Calculated properties

InGaZnO4 (R3m) doped with silicon to 7.7×10²⁰ atoms/cm³ (6.25% of the indium sites), crystal with Ga and Zn in separate layers, periodic array of neutral dopants, at the undoped r2SCAN lattice, no spin-orbit coupling by LAK on r2SCAN geometries (remark: not checked against measurements) -> Fermi energy measured from the bottom of the conduction band 0.966 eV
Ge (Fd-3m) with Sb on 1.85% of the Ge sites (8.1×10²⁰ cm⁻³), periodic array of neutral dopants, at the undoped r2SCAN lattice, no spin-orbit coupling, conduction band edge taken at L by LAK on r2SCAN geometries (remark: not checked against measurements) -> EF − EC (rigid-band approximation, undoped host at the same electron concentration) 0.399 eV, density of states at EF with the host bands unperturbed and EF shifted to give the same electron concentration 5.4e+21 per eV per cm³
3C-SiC:As (F-43m, [As] = 1.8×10²¹ cm⁻³, 3.7% of Si sites), periodic array of neutral dopants, at the undoped r2SCAN lattice, no spin-orbit coupling by HSE06 on r2SCAN geometries (remark: not checked against measurements) -> Fermi energy measured from the bottom of the conduction band 0.736 eV
Si3Ge in the P-4m2 structure with 3.12% substitution of Ge by P (dopant density 3.8×10²⁰ cm⁻³), ordered alloy, periodic array of neutral dopants, at the undoped r2SCAN lattice, no spin-orbit coupling by TASK on r2SCAN geometries (remark: not checked against measurements; the sampled k-points may miss some valleys) -> EF − EC (undoped host with the same number of electrons in jellium) 0.350 eV
Si (Fd-3m) doped with 1.85 at.% substitutional Sb (9.2×10²⁰ cm⁻³), periodic array of neutral dopants, at the undoped r2SCAN lattice, no spin-orbit coupling by TASK on r2SCAN geometries (remark: not checked against measurements) -> EF − EC (rigid-band approximation, undoped host at the same electron concentration) 0.270 eV, density of states at EF with the host bands unperturbed and EF shifted to give the same electron concentration 6.2e+21 per eV per cm³
tin-doped In2O3 (Ia-3) containing 9.5×10²⁰ cm⁻³ of substitutional Sn_In (3.12% of that sublattice), periodic array of neutral dopants, site beside 6 O, at the undoped r2SCAN lattice, site symmetry -3, no spin-orbit coupling by HSE06 on r2SCAN geometries (remark: not checked against measurements; another form is close in energy, and other methods may prefer it) -> EF − EC (undoped host with the same number of electrons in jellium) 1.230 eV
InP (F-43m) with Te replacing 3.7% of the P atoms (7.3×10²⁰ cm⁻³), periodic array of neutral dopants, at the undoped r2SCAN+rVV10 lattice, no spin-orbit coupling by HSE06 on r2SCAN geometries (remark: not checked against measurements; the sampled k-points may miss some valleys) -> Fermi energy measured from the bottom of the conduction band 0.995 eV
1.0×10²¹ cm⁻³ P-doped SiC (polytype 4H, P63mc, C-site dopant fraction 2.08%), periodic array of neutral dopants, site beside 4 Si (hexagonal), at the undoped r2SCAN lattice, site symmetry 3m, no spin-orbit coupling by r²SCAN (remark: not checked against measurements; another form is close in energy, and other methods may prefer it) -> EF − EC (undoped host with the same number of electrons in jellium) 0.332 eV